DFT results

Calculations on the reaction O-[C3H9Si]* + Ru(acac)3 → O-Ru(acac)2* + [C3H9Si]acac (Ru(acac)3 = tris(acetylacetonato)ruthenium) at a full inhibitor layer of (dimethylamino)trimethylsilane (bound by SiMe3(NMe2) + H* → SiC3H9* + C2H7N; 2.8 per nm²) on a-SiO₂ (4.1 OH/nm²) (1.45 nm² cell) with optB88-vdW//r2SCAN+rVV10 (remark: not checked against measurements; crowded by its periodic images; from a constrained structure, not a true saddle; one patch of a glass that a learned potential made; the slab has a lower form) yield an activation barrier relative to the adsorbed state of 4.11 eV. Calculations on the etch step H(g) → H (on its neighbour Si), with none of the surface's bonds parted (the first reaction of H• near the Si-Si back bond of (*Si)3SiCl) on Si(111), with one Cl on each top Si atom (1.15 nm² cell) with HSE06-D3(BJ)//r2SCAN+rVV10 (remark: this method missed its lab check on barriers; another bond may react more easily; semilocal DFT tends to lower or remove radicals' barriers; the saddle may be that of another motion) yield an Ea from the adsorbed state of 0.24 eV, a transition state energy with respect to the separated reactants of 0.23 eV, a reverse barrier of 0.50 eV and an effective activation energy Ea,eff (largest uphill climb from any state to a later one) of 0.24 eV.